{"compound": "V3W3Cr2", "space_group": "Immm", "method": "PET-OMat-S (machine-learned potential)", "volume [Å³ per atom]": 14.0}
{"compound": "Mg2Zn6SeS3Te4", "space_group": "Fmm2", "method": "SevenNet-l3i5 (machine-learned potential)", "volume [Å³ per atom]": 26.0}
{"compound": "MgAl2Se4", "space_group": "R-3m", "method": "rVV10", "volume [Å³ per atom]": 24.8}
{"compound": "Hf2MoC2N", "space_group": "Imm2", "method": "r²SCAN", "volume [Å³ per atom]": 11.6}
{"compound": "MgCdSe2", "space_group": "Cm", "method": "r²SCAN", "volume [Å³ per atom]": 27.5}
{"compound": "Bi3SbSe2Te4", "space_group": "Cm", "method": "r2SCAN+D3(BJ)", "volume [Å³ per atom]": 32.2}
{"compound": "Ba3Zn2Ge4", "space_group": "C2/m", "method": "GGA-PBEsol", "volume [Å³ per atom]": 26.5}
{"compound": "CaGa4", "space_group": "C2/m", "method": "GGA-PBEsol", "volume [Å³ per atom]": 19.6}